At the r2SCAN+rVV10 level, C16H14N8S2 (P21/c) shows an energy separation between the two highest valence bands of 0.00 eV.
According to r2SCAN+rVV10 shifted to the HSE06 gap, Cu2PuBr6 (copper plutonium bromide) (P21/c) has a refractive index in the long-wavelength limit of 2.43, a high-frequency relative permittivity of 5.90, a RI at 589 nm of 2.11, a zero-frequency electronic birefringence Δn(0) of 0.349, a birefringence value (Δn) at λ = 589 nm of 0.744 and a direct optical absorption onset E_onset at 1 μm⁻¹ of 1.31 eV.
According to r2SCAN+rVV10, La4PSeS2 (P2/m) has a second-order elastic constant C11 of 138 GPa, a second-order elastic constant C12 of 43.8 GPa, a second-order elastic constant C13 of 62.4 GPa, a second-order elastic constant C22 of 139 GPa, a second-order elastic constant C23 of 63.0 GPa and a second-order elastic constant C33 of 117 GPa.
At the r2SCAN shifted to the HSE06 gap level, AcGaWO6 (actinium gallium tungsten oxide) (P312) shows an index of refraction at 589 nm for light polarized perpendicular to the c-axis of 2.10 and a refractive index at 589 nm for light polarized along c of 2.07.